Calculated properties

monoclinic Ce₂IrGe (space group P2₁/m) | GGA-PBEsol | electronic density of states near the Fermi level (within about 0.2 eV): 2.302 states/eV per atom | electron spin polarization in an energy window around EF: 23.92 % | largest local spin magnetic moment μ_spin: 0.227 μ_B
BaAu2Al2 (space group C2/m), at 0.5 GPa | GGA-PBEsol | electronic density of states near the Fermi level (within about 0.2 eV): 0.648 states/eV per atom | enthalpy difference with respect to the P4/nmm structure: 69.24 meV atom⁻¹
HgO (space group I4/mmm) | LDA | electronic density of states near the Fermi level (within about 0.2 eV): 0.374 states/eV per atom | average electron speed at the Fermi level: 3.380 10⁵ m/s
rhombohedral Cd₄PbTe₅ (space group R3̄m) | mBEEF (remark: doubtful) | electronic density of states near the Fermi level (within about 0.2 eV): 0.272 states/eV per atom
hexagonal Ru₂Te (space group P6₃/mmc) | MS0 | electronic density of states near the Fermi level (within about 0.2 eV): 0.886 states/eV per atom
tetragonal Zr₅Te₄ (space group I4/m), +1% uniaxial strain along [100] | GGA-PBEsol | electronic density of states near the Fermi level (within about 0.2 eV): 0.610 states/eV per atom | ΔE vs. the undeformed cell: 0.606 meV atom⁻¹ | axial stress under uniaxial loading (tensile positive): 0.776 GPa
rhombohedral MnIn₂SnO₆ (space group R3), +3% biaxial strain in the (10-10) plane | TPSS | electronic density of states near the Fermi level (within about 0.2 eV): 0.182 states/eV per atom | electron spin polarization in an energy window around EF: 95.69 % | largest local spin magnetic moment μ_spin: 4.429 μ_B
TiW2Al6 (space group C222), at 9 GPa | LDA | electronic density of states near the Fermi level (within about 0.2 eV): 0.786 states/eV per atom